Computed values

We ran r2SCAN on Be2Zr (P6/mmm, #191) (remark: the lattice has imaginary phonons at 295 K in one or more functionals) and found that its a-axis lattice constant is 3.816 Å and its cell parameter along the c axis is 3.248 Å. In experiments on it, a = 3.82, c = 3.25 Å (AlB2 type).

We ran r2SCAN+rVV10 on rock salt-type Al0.67Sc0.33N:In (4.17% of cations) (stress-free, one quasi-random Al30Sc16In2N48 cell) (remark: not checked against measurements) and found that its unit-cell parameter a is 4.242 Å.

When wurtzite-type AlN with lutetium substituted on 16.7% of the cation sites ((0001) film at -3% biaxial strain, one quasi-random Al40Lu8N48 cell) is calculated with LDA (remark: not checked against measurements), the unit-cell parameter a is 3.093 Å and the cell parameter c is 5.134 Å.

When the anatase polymorph of TiO2 with substitution of 1 Ti by Sc and 1 O by F in every 16 formula units (lowest arrangement found, stress-free, space group Pmm2, the ideal anatase cell's axes a ≤ b) is calculated with r2SCAN+rVV10 (remark: not checked against measurements), the cell parameter a is 3.789 Å, the b lattice parameter is 3.789 Å, the unit-cell edge length c is 9.596 Å and the V/f.u. is 34.44 Å^3.

We ran LDA on wurtzite AlN alloyed with Zn and V at 25% and 12.5% of the cation sites, respectively (stress-free, one quasi-random Al30Zn12V6N48 cell) (remark: not checked against measurements) and found that its unit-cell parameter a is 3.126 Å and its cell parameter c is 5.004 Å.

We ran r2SCAN+rVV10 on wurtzite Al0.75Sc0.25N alloyed with Zn and Hf at 2.08% and 2.08% of the cation sites, respectively (stress-free, one quasi-random Al34Sc12HfZnN48 cell) (remark: not checked against measurements) and found that its unit-cell parameter a is 3.231 Å and its cell parameter c is 5.015 Å.

We ran r2SCAN+rVV10 on layered hexagonal phase of Al0.75Sc0.25N with a lanthanum cation fraction of 16.7%, constrained to stay flat (clamped to the wurtzite phase's (0001) plane at -1% biaxial strain, one quasi-random Al28Sc12La8N48 cell) (remark: not checked against measurements) and found that its unit-cell parameter a is 3.330 Å and its cell parameter c is 5.156 Å.

We ran PBEsol on rocksalt-structured MgO ((001) film at -2% biaxial strain, space group I4/mmm, pseudocubic axes a ≤ b) (remark: not checked against measurements) and found that its cell parameter a is 4.126 Å, its b lattice parameter is 4.126 Å, its unit-cell edge length c is 4.265 Å and its V/f.u. is 18.16 Å^3.

We ran HSE06 on wurtzite AlN alloyed with Ca and Ta at 25% and 12.5% of the cation sites, respectively (stress-free, one quasi-random Al30Ca12Ta6N48 cell) (remark: not checked against measurements) and found that its unit-cell parameter a is 3.315 Å and its cell parameter c is 5.205 Å.

When wurtzite-type ZnO with magnesium substituted on 66.7% of the cation sites ((0001) film at 0% biaxial strain, one quasi-random Mg32Zn16O48 cell) is calculated with LDA (remark: not checked against measurements), the unit-cell parameter a is 3.229 Å and the cell parameter c is 5.059 Å.

We ran r2SCAN on Mg-Ta co-doped h-BN-like AlN (25% Mg, 12.5% Ta of cation sites), constrained to be planar (clamped to the wurtzite phase's (0001) plane at -2% biaxial strain, one quasi-random Al30Mg12Ta6N48 cell) (remark: not checked against measurements) and found that its unit-cell parameter a is 3.157 Å and its cell parameter c is 4.604 Å.

When B2 IrLu (Pm-3m, #221) is calculated with PBEsol, the a-axis lattice constant is 3.312 Å. Experimentally, it has a = 3.33 Å (CsCl type).

We ran r2SCAN on NaCl-type ScSb (remark: without dispersion, so weakly bound layers or chains may lie too far apart) and found that its a-axis lattice constant is 5.882 Å. Measurements on ScSb (Fm-3m) find a = 5.859 Å (NaCl type).

When polar orthorhombic (Pca21) HfO2 with Mg on 6.25% of the cation sites and Ta on 12.5% of the cation sites (stress-free, one quasi-random Hf26Ta4Mg2O64 cell) is calculated with r2SCAN (remark: not checked against measurements), the unit-cell parameter a is 5.239 Å, the unit-cell parameter b is 5.003 Å and the cell parameter c is 5.043 Å.

We ran LDA on polar orthorhombic (Pca21) ZrO2 with Mg on 9.38% of the cation sites and compensating vacancies on 4.69% of the O sites (stress-free, one quasi-random Zr29Mg3O61 cell) (remark: not checked against measurements; a more distorted form of the stress-free polar phase is lower) and found that its unit-cell parameter a is 5.148 Å, its unit-cell parameter b is 5.035 Å and its cell parameter c is 5.034 Å.

We ran PBEsol on wurtzite AlN alloyed with Zn and V at 4.17% and 2.08% of the cation sites, respectively (stress-free, one quasi-random Al45Zn2VN48 cell) (remark: not checked against measurements) and found that its unit-cell parameter a is 3.121 Å and its cell parameter c is 4.993 Å.